Calculated properties

Cu (Fm3̄m), cleavage along a (111) plane doped with Mn at Cu sites, 4.52 Mn per nm² or 1 per 4 primitive cells of the plane, neutral cell, cut between atomic planes 2.06 Å apart by RPBE on rescaled r2SCAN geometries (remark: the same calculation in r2SCAN missed its lab check) -> change in the relaxed work of separation per Mn atom (its segregation energy from the crystal to the new surface, negative if it embrittles) 0.00 eV, relative change in the relaxed work of separation (from the pure crystal's) 0.0 %